Computed values

According to GGA-PBE, intermetallic Mg3Ru2 (P4132, no. 213) (biaxial ε_∥ = +0.5%, (001) plane) has a mean density of states in a window of roughly ±0.4 eV centred on E_F of 0.531 states/eV per atom, an energy relative to the unstrained structure of 0.379 meV atom⁻¹ and an average in-plane stress (σ_xx + σ_yy)/2 (tensile > 0) of 0.811 GPa. According to r²SCAN, intermetallic Y2CuGa8 (P4/mmm, no. 123) (uniaxial [100] strain of +0.5%) has a mean density of states in a window of roughly ±0.4 eV centred on E_F of 0.350 states/eV per atom, an energy relative to the unstrained structure of 0.159 meV atom⁻¹ and a uniaxial stress (tension positive) of 0.503 GPa. According to GGA-PBE, GeMoO5 (Pmn21, no. 31) (uniaxial [010] strain of +3%) has a mean density of states in a window of roughly ±0.4 eV centred on E_F of 0.189 states/eV per atom. According to GGA-PBEsol, the scandium manganese nickel phosphide ScMnNi2P2 (Pmn21, no. 31) (biaxial ε_∥ = +3%, (001) plane) has a mean density of states in a window of roughly ±0.4 eV centred on E_F of 0.540 states/eV per atom, a spin polarization P close to the Fermi level of 6.56 %, a highest spin moment of any atom of 3.297 μB, an energy relative to the unstrained structure of 15.29 meV atom⁻¹ and an average in-plane stress (σ_xx + σ_yy)/2 (tensile > 0) of 6.453 GPa.